Computed values

Formula, Space group, Case, Method, Workfunction [eV]
(001)-oriented monoclinic AuIn2Sn2 surface, C2/m, 12.7 Å film, GGA-PBE, 4.0
(110)-oriented tetragonal CrMnTe2 surface, P4/mmm, 8.6 Å film, DFT-LDA, 4.3